How well do first-principles methods describe Ba7Ga4Sb9 (Pmmn)?

Density
- calculated, r2SCAN+rVV10: 5.54 g/cm³
- lab: 5.58 g/cm³ (orthorhombic, calculated from X-ray cell)
- lab: 5.54 g/cm³ (orthorhombic, experimental, not from X-ray cell)